Q: What does r²SCAN give for the (10-10) surface of Ag3Au3In (space group P63/m)?
A: The surface formation energy is 0.89 J/m².